First-principles data

According to B2GP-PLYP-D3(BJ)//ωB97X-D3(BJ), the electron-induced dipolar dissociation of gaseous WOBr into O⁻ and WBr⁺ (remark: not checked against measurements) has a thermochemical threshold energy at 0 K of 14.10 eV.
According to a collision-limit estimate on CCSD(T)//PBE0-D3(BJ), the gas-phase reaction SbMe2(NHtBu) → SbMe2 + NHtBu (remark: not checked against measurements) has a log10 of an upper bound on the high-pressure rate constant in s⁻¹ (200 °C) of -8.4, a log10 of an upper bound on the high-pressure rate constant in s⁻¹ (300 °C) of -3.5 and a log10 of an upper bound on the high-pressure rate constant in s⁻¹ (400 °C) of -0.1.
According to DFT (r2SCAN), an O atom (bonded to 1 In, 1 Ga and 1 Zn; 3.24 Å from the defect) at an O vacancy holding one H (charge +1; as H on metal; the missing O was bonded to 2 In, 1 Ga and 1 Zn; nearest metals In at 2.1 Å, In at 2.3 Å, Ga at 2.3 Å, Zn at 3.0 Å and Zn at 3.4 Å) in amorphous In-Ga-Zn oxide (In:Ga:Zn = 2:1:3) (remark: not checked against measurements; a learned potential made the glass; without the cell's charged background, about 0.2 eV higher per unit of positive charge; with the core hole its sign may differ) has an initial-state O 1s binding-energy shift (relative to its element's mean in the defect-free film) of -0.15 eV and an initial-state O 1s binding-energy shift (relative to the same atom without the defect) of 0.08 eV.
At the transition-state theory on rev-vdW-DF2//r²SCAN+rVV10 level, MoCl5 adsorbed on a full inhibitor layer of butyl(dimethylamino)dimethylsilane (bound by SiMe2(nBu)(NMe2) + H* → SiC6H15* + C2H7N; 2.7 per nm²), less one molecule per cell, on OH-terminated amorphous Al2O3 (7.2 OH nm⁻²) (1.11 nm² surface unit cell) (remark: not checked against measurements; one patch of a glass that a learned potential made; the reference layer relaxed to a lower form; the slab has a lower form; with estimated vibrations) shows a Arrhenius activation energy of molecular desorption (400 °C) of 0.98 eV, a log10 of the rate constant of molecular desorption in s⁻¹ (250 °C) of 9.1, a log10 of the rate constant of molecular desorption in s⁻¹ (400 °C) of 11.2 and a log10 of the rate constant of molecular desorption in s⁻¹ (550 °C) of 12.6.
At the ωB97M-V//r²SCAN+rVV10 level, InMe3 adsorbed on hydroxylated bixbyite In2O3(111), with 3.4 bridging OH per nm² (associative (non-dissociative) adsorption at 0.56 nm⁻²) (remark: not checked against measurements; at best metastable, as a reacted form is lower in r2SCAN+rVV10) shows an adsorption energy (negative if bound) of -1.57 eV.
According to HSE06-D3(BJ)//r²SCAN+rVV10, the etch step (*Si)(*SiH)2SiBr + HF(g) → (*Si)(*SiH)SiBrF + *SiH2 (HF breaking the Si-Si chain bond) on H-terminated Si(110) (one H per surface Si atom) (1.25 nm² supercell) (remark: r2SCAN+rVV10 missed its lab check on barriers) has an activation barrier (from the adsorbed state) of 2.43 eV, a transition-state energy (relative to the separated reactants) of 2.21 eV and a reverse barrier of 1.72 eV.
According to DFT (r2SCAN), Ag solute at the Σ5(310)[001] STGB in fcc Rh (1 solute atom per 0.91 nm²) (remark: only its sign was checked against measurements) has a Rice-Wang change in the work of separation per solute atom (negative if embrittling) (solute at its most stable site on either fracture surface) of -0.93 eV and a change in the work of separation per area (solute at its most stable site on either fracture surface) of -0.16 J/m².
According to DFT (PBEsol), randomly placed interstitial H atoms in WSi2 in I4/mmm (5.8 per 100 lattice sites) has a root-mean-square displacement of the atoms from their lattice sites of 0.06 Å, a largest principal strain against the perfect crystal at equal volume (in any cell, uncertain by up to 2 points) of 0.2 %, a mean number of Si neighbors of an interstitial of 2 and a mean number of W neighbors of an interstitial of 2.
According to rev-vdW-DF2, CH3C(CH2)NCHCNC* → CH3C(CH2)NCHC* + CN* on Ni-terminated δ-Ni2Si(100) (lattice parameters b < a < c) (remark: this method missed its lab check) has an activation barrier from the adsorbed reactant of 0.87 eV.
According to ωB97M(2)//PBE0-D3(BJ), the gas-phase reaction SnMe3(Me-amd) → SnMe3 + Me-amd (Me-amd: N,N'-dimethylacetamidinato) (remark: not checked against measurements) has a bond dissociation enthalpy at 298 K of 314.7 kJ/mol.
At the r²SCAN ΔSCF level, the vacancy-germanium pair (V(O)–Ge(Ga)) in β-gallium oxide in C2/m, No. 12 (charge +1, on the O site with 3 Ga at 1.84 to 1.94 Å and the Ga site with 4 O at 1.84 to 1.87 Å, atom: Ge with 3 O at 1.82 to 1.85 Å and 1 Ga at 2.58 Å, part of the defect) (remark: such values missed their lab check) shows a core-level Ge 2p binding-energy shift (relative to Ge on Ga's site at charge +1) of -0.92 eV, an initial-state part of the Ge 2p shift (relative to Ge on Ga's site at charge +1) of -0.48 eV and a final-state (screening) part of the Ge 2p shift (relative to Ge on Ga's site at charge +1) of -0.44 eV.
According to ωB97M-V//ωB97X-D3(BJ), gaseous Re(NMe2) (name: (dimethylamido)rhenium) has a Re 6s share of the orbital emptied by vertical ionization of 78 %, a Re 5d share of the orbital emptied by vertical ionization of 19 % and a root-mean-square radius of the orbital emptied by vertical ionization of 1.8 Å.
At the rev-vdW-DF2 level, adsorbed CH3CH2CHC on Co/Si-terminated CoSi(100) shows a net Bader charge on the adsorbate of -1.06 e, a work function change on adsorption (one adsorbate per 1.17 nm²) of -0.28 eV and a highest harmonic wavenumber of the adsorbate of 3011 cm-1.
At the DFT (PBEsol) level, anti-site disordering in titanium trialuminide in I4/mmm, No. 139 (D0_22 phase, LRO parameter η = 0.00, 1 = fully ordered, 0 = fully disordered) (remark: a cell changed shape, which a film might not allow) shows a shortest distance from Ti to the nearest Ti of 2.72 Å, a shortest distance from Ti to the nearest Al of 2.69 Å and a shortest distance from Al to the nearest Al of 2.69 Å.
At the DFT (r2SCAN) level, tungsten in Im-3m, No. 229 (pure shear stress on the (112) plane in the [-1-11] direction) shows a true shear stress (at 19.2% shear strain) of 18.8 GPa and a true shear stress (at 21% shear strain) of 18.2 GPa.
At the r²SCAN+rVV10 level, W3 cluster adsorbed on clean GaAs(110) (putative ground state, reactive adsorption included) (remark: it reacts with the surface, and a lower structure may well be missing) shows a shortest W-W distance within the cluster of 2.38 Å, a shortest distance to a surface As atom of 2.47 Å, a net Bader charge on the cluster of 1.32 e, a net Hirshfeld spin moment on the cluster of 0.0 μB and an adhesion energy against the free cluster frozen in this shape (positive if bound) of 10.03 eV.
At the B3LYP-D4/C-PCM level, aqueous-phase Ge–H scission of GeH3-H by HF (3 extra explicit H2O, [etchant] = 1 M, direct route, no adduct) (remark: this method missed its lab check; ωB97M-V's barriers for Ge and SiGe are far above those from measured etch rates) shows a Gibbs energy rise at 25 °C (between the two points that set ωB97M-V's barrier) of 142.0 kJ/mol.
According to scalar-relativistic ωB97M-V, an isolated B⁰–Zr⁰ atom pair (lowest electronic state found, head-on collision, vs. center-of-mass energy) (remark: not checked against measurements) has a distance of closest approach (at 1000 eV) of 0.376 Å and a distance of closest approach (at 3000 eV) of 0.2303 Å.
According to LAK on r²SCAN geometries, a Ga atom (bonded to 4 O at 1.83 to 1.92 Å) (the lower in coupling of 2 such) in In-Ga-Zn oxide (amorphous, 1:3:6 metal atomic ratio) (melt-quench model no. 1, without defects) (remark: such values missed their lab check; a learned potential made the glass) has a quadrupole coupling C_Q of ⁷¹Ga of 13.0 MHz.
At the hybrid DFT (HSE06) level, interstitial magnesium in wurtzite gallium nitride shows a distance from the Mg atom to its nearest neighbour, N (charge +2) of 2.03 Å.
According to rev-vdW-DF2 on r²SCAN+rVV10 geometries, the reaction Si-H + H2 → Si-H + H2 of one molecule with one Si-H bond in hydrogenated amorphous silicon (a-Si:H) containing 10% hydrogen (H12Si108 supercell) (at one 1.5 Å bond picked for a low product, with the attacked Si bonded to 1 H and 3 Si, and the leaving H to 1 Si) (remark: barely checked against measurements; a learned potential made the glass; other bonds change too; probably about 0.2 eV too low, to judge by coupled cluster on molecules) has an activation barrier (from the molecule's lowest state beside the bond) of 2.53 eV.
At the ωB97M-V//PBE0-D3(BJ) level, the gas-phase reaction TeH(OEt) → TeH2 + MeCHO (remark: not checked against measurements) shows an activation enthalpy at 298 K (one step) of 252.5 kJ/mol, a Gibbs energy of activation at 298 K and 1 bar (one step) of 254 kJ/mol, a Gibbs energy of activation at 500 K and 1 bar (one step) of 254 kJ/mol and a Gibbs energy of activation at 700 K and 1 bar (one step) of 254 kJ/mol.
According to B2GP-PLYP-D3(BJ)//ωB97X-D3(BJ), the gas-phase dissociation GeMeBr3 → GeBr3 + CH3 (remark: not checked against measurements) has a bond dissociation energy at 0 K of 3.15 eV.
According to PBEsol on r²SCAN+rVV10 geometries, a vacuum-separated ZrO2 (001) slab containing 4 cation planes and constructed from the non-centrosymmetric orthorhombic structure (space group Pca2_1) (polar axis: c, supercell: 1×2, negative-to-positive face transfer: 1 O²⁻ per 53 Å²) (remark: not checked against measurements) has an energy of the crystal that it was cut from relative to the bulk monoclinic (P21/c) phase of 52.3 meV per cation.
According to rev-vdW-DF2//r²SCAN+rVV10, the reaction LaCl* + F* + SiCl4(g) → LaCl2* + SiFCl3(g) at a top La atom (originally bonded to 9 F) on LaF3(0001) (1.33 nm² cell) (remark: not checked against measurements) has a reaction energy of the ligand's uptake of -0.56 eV.
According to LDA on r²SCAN+rVV10 geometries, a shorted parallel-plate capacitor made of (0001)-oriented WZ Al0.75Y0.25N and (111)-oriented, tantalum-terminated TaN electrodes (t_FE = 8 cation layers, ordered alloy (minority-cation zigzag chains), B1-TaN strained to match the FE, single domain, abrupt electrode/FE interfaces) (remark: not checked against measurements; the electrode is strained by up to 7.8%; an electrode reconstructed) has an out-of-plane electric field in the film (negative if it opposes the polarization) of 2.1 MV/cm.
At the r²SCAN+rVV10 level, Si0.5Ge0.5(100), with OH on each dimer's Si and H on its Ge, on alternate sides of the row, after replacing 0.8 OH per nm² by Cl (surface unit cell of 1.23 nm²) (remark: one random arrangement of the alloy) shows a number of broken back bonds in the cell of 0.0.
According to HSE06 ΔSCF on r²SCAN+rVV10 geometries, a Cl atom (in Cl3Hf; bonded to Hf; accepting an H bond from O; one of 3 alike) of reacted HfCl4 (split into Cl3Hf (on O) and Cl (with no bond to the surface)) on (3OH + H2O)/AlN(0001) with one adsorbate on each top-layer Al (adsorption density 1.00 nm⁻²) (remark: its lab check passed, but had no case like this; the slab has an unscreened polarization field; the surface is metastable, as it has a lower form; the slab's own field lowers the top's lines by roughly 0.55 eV against the substrate's; other products may be lower) has a core-level Cl 2p3/2 binding energy (from the vacuum level of the adsorbate-free surface, calibrated to one measured line) of 203.16 eV.
According to DFT (r2SCAN), an In atom (neighbours O at 2.08, 2.14, 2.16 and 2.39 Å; nearest metal Zn at 3.24 Å; 2.04 Å from the defect) with the most spin in its sphere at an O vacancy (charge +1; the missing O was bonded to 1 In, 1 Ga and 1 Zn; nearest metals In at 2.0 Å, Ga at 2.1 Å, Zn at 2.2 Å, Ga at 3.3 Å and Ga at 3.7 Å) in In-Ga-Zn oxide (amorphous, 1:4:1 metal atomic ratio) (remark: a learned potential made the glass; this form is never the stable one in HSE06) has a net s spin on the atom (in its PAW sphere) of 0.136 electrons, a net p spin on the atom (in its PAW sphere) of 0.072 electrons and a net d spin on the atom (in its PAW sphere) of 0.006 electrons.
At the harmonic transition-state theory on rev-vdW-DF2 level, the SiHCl* → SiH* + Cl* step on the Si-terminated RhSi(011) slab (MnP prototype, axes b < a < c) (remark: this method missed its lab check on barriers) shows a log10 of the forward rate constant in s⁻¹ (200 °C) of 9.6, a log10 of the forward rate constant in s⁻¹ (300 °C) of 10.1, a log10 of the forward rate constant in s⁻¹ (400 °C) of 10.5 and a log10 of the backward rate constant in s⁻¹ (300 °C, per site at unit coverages) of 9.6.
According to ωB97M-V//ωB97X-D3(BJ), the gas-phase ion-pair formation e⁻ + Nb(NMe2)5 → Nb(NMe2)4⁺ + NMe2⁻ + e⁻ (remark: not checked against measurements) has a thermochemical threshold energy at 0 K of 6.59 eV.
At the r²SCAN+rVV10 level, one N2 molecule in SiO2 (amorphous, Si:OH = 6:1, model formula Si36O75H6) (at the bottleneck of one simulation cell, within a ring of 10 Si and 10 O, centered 2.31 Å from the nearest atom of the unperturbed glass, shortest contact N···O 2.62 Å) (remark: not checked against measurements; the glass is a bond-switching model; the top is approximate, as no saddle converged) shows a barrier to permeation (highest point of the easiest path through the glass, relative to the free gas) of 0.38 eV, a barrier to diffusion (highest point of the easiest path through the glass, relative to the lowest site) of 0.68 eV and a zero-point correction to the barrier to permeation of 0.04 eV.